Calculated properties

Mn3LiKO6 [C2] / PBEsol / mean distance from the K site to its 6 nearest neighbours: 2.520 Å